DFT results

crystal	symmetry	case	experimental value	method	remark	magnetic moment [Bohr magnetons per atom]
CoFe	-	film with its surfaces parallel to the (110) planes, thickness ~8 Å, Al replacing the outermost Fe atoms	-	GGA-PBEsol	-	1.22
CaMg9FeCo	P-6m2	-	-	GGA-PBEsol	-	0.18
MnFePdSi	F-43m	-	-	r2SCAN meta-GGA	-	1.25
Co3Cl5Br	Cm	-	-	TASK	-	1.00
CoNi	R-3m	-	Co0.5Ni0.5 (alloy, Fm-3m): saturation moment per atom = 1.14 μB	GGA-PBEsol	-	1.16
FeB-type manganese monoboride(001) surface	-	thickness t = 6.1 Å	-	GGA-PBEsol	-	0.79
vanadium diselenide	P-3m1	two-dimensional crystal, 4-layer-thick film	-	GGA-PBE	not the ground state	0.22
tetragonal molybdenum dioxide(100) surface	-	thickness t = 4.6 Å	-	GGA-PBE	-	0.38
MnGaGe(100) surface	P4/nmm	thickness t = 5.9 Å	-	r2SCAN meta-GGA	-	1.12
KMnS2(001) surface	C2/c	thickness t = 4.9 Å	-	RPBE+U	-	1.00
VFe	-	film with its surfaces parallel to the (110) planes, slab thickness of about 10 Å	-	GGA-PBE	doubtful	0.19
FeCoB2	Pmn21	(100) surface, 4.5 Å film	-	GGA-PBEsol	-	0.35
Co2Pd(11-20) surface	P-3m1	thickness t = 6.6 Å	-	GGA-PBE	-	1.33
vanadium dioxide	-	film with its surfaces parallel to the (100) planes, thickness ~11 Å, Se replacing the outermost O atoms	-	GGA-PBEsol	-	0.34
Mn2BiSbSe4I2	Cm	-	-	SCAN	-	1.00
NbV	-	film with its surfaces parallel to the (100) planes, thickness ~8 Å, Cr replacing the outermost V atoms	-	GGA-PBE	doubtful	0.28
L11 NiCu	R-3m	(11-20) surface, 6.2 Å film	-	r2SCAN meta-GGA	-	0.33
L12 Fe3Pt(111) surface	-	thickness t = 6.5 Å	-	GGA-PBE	-	2.28
TiTaO4	I41md	-	-	GGA-PBEsol	-	0.13
Ta3NbCr2N6	P3	-	-	GGA-PBEsol	-	0.18
B20 manganese monosilicide(001) surface	-	thickness t = 8.9 Å	-	r2SCAN meta-GGA	-	1.05
Zr4CrN5	Immm	-	-	GGA-PBEsol	-	0.25
dhcp cobalt(0001) surface	-	thickness t = 4.0 Å	-	GGA-PBEsol	-	1.68
CoPt	-	film with its surfaces parallel to the (110) planes, thickness ~11 Å, Si replacing the outermost Pt atoms	-	WC	-	0.79